Simulation summary

ordered Zr0.5Ti0.5Te2 (No. 12) was studied in r²SCAN+D3(BJ), where its minimum first-shell coordination distance d_min of Ti equals 2.792 angstrom and its maximum first-shell bond length around titanium equals 2.795 angstrom.
Within r²SCAN+D3(BJ), Rb2Na2HfTe4 (No. 21) is found to have a direction-averaged hole mass mh (harmonic mean) of 0.866 m_0.
ScAl2N3 (No. 119) (uniaxial strain ∥ [100]: -0.75%) was studied in RS-DDH, where its computed bandgap energy equals 3.9 eV.
Within DFT-PBEsol, V5Pd (Cmmm) is found to have a cell volume per atom of 13 Å³/atom.
Within DFT-PBEsol, Sn3SiO8 (C2) is found to have a mean electronic dielectric constant ε∞ of 2.702 and a long-wavelength refractive index n∞ averaged over polarisation directions of 1.644.
Within rVV10, AgGaSSe (No. 160) is found to have a cell volume per atom of 25 Å³/atom.
Ir2Si (Fm-3m) was studied in DFT-PBEsol, where its bulk modulus B0 equals 276 GPa.
MnFeCo6B4 (No. 38) was studied in DFT-HSE06, where its cell volume per atom equals 9 Å³/atom.